DFT results

Q: What does DFT-r2SCAN give for TiPd₈Cu₂ (C2/m)?
A: The elastic constant C11 is 278 GPa, the elastic constant C12 is 161 GPa, the elastic constant C13 is 107 GPa, the elastic constant C22 is 223 GPa, the elastic constant C23 is 157 GPa and the elastic constant C33 is 287 GPa.

Q: What does r2SCAN+U give for CrVMoO6 (P42nm)?
A: The ⟨q_Bader⟩(Cr) is 1.94 e, the ⟨q_Bader⟩(V) is 2.24 e, the ⟨q_Bader⟩(Mo) is 2.69 e and the ⟨q_Bader⟩(O) is -1.15 e.

Task: estimate the DFT-r2SCAN result for La₃Pt₂Cu₂Si₄ (Immm).
Answer: shear elastic modulus 49.7 GPa, Young's modulus of elasticity 129 GPa, Poisson's ratio 0.30, crystallographic density Dx 7.93 g/cm3, bulk modulus −V(∂P/∂V) 103 GPa and A^U 0.44

Task: estimate the DFT-r2SCAN result for Ni₅RuZn₆ (Cmmm).
Answer: perceptual lightness L* 80, CIELAB a* -1, yellowness (b*) 7 and C* 7

Q: What does DFT-r2SCAN give for Ta4W3Mo4 (C2/m)?
A: The reflectance at 450 nm is 57 %, the reflectance at 550 nm is 57 %, the reflectance at 633 nm is 60 % and the reflectance at 650 nm is 61 %.

Q: What does DFT-r2SCAN give for BaZn2Ga (R-3m)?
A: The width of the hyperbolic region is 0.00 eV and the average interband ε₂ between 800 and 2500 nm is 25.

Task: estimate the DFT-r2SCAN result for Pt₂AgZn (R3̄m).
Answer: DOS at EF 0.43 per eV per atom

Q: What does DFT-r2SCAN give for CrPd₆Au₅ (Immm)?
A: The largest sphere-integrated spin magnetisation is 3.48 Bohr magnetons.